DFT results

* TlCuO2 in P63/mmc, +3% biaxial strain in the (0001) plane: DFT (PBEsol) cell volume per atom 15.9 A^3/atom
* MnCo2PtNi4 in P4/mmm: PBEsol+SOC density of states within about 0.2 eV of the Fermi energy 1.388 states/eV per atom, largest atomic spin magnetic moment 2.892 μB, maximum absolute local orbital moment 0.087 μB
* Co2NiPtAl4 in Pmm2: hybrid DFT (HSE06) density of states within about 0.2 eV of the Fermi energy 0.182 states/eV per atom, spin polarization near the Fermi level 15.30 %, largest atomic spin magnetic moment 1.314 μB
* In5AlSb6 in C222: DFT (r2SCAN) conduction-band effective mass 0.02 m_0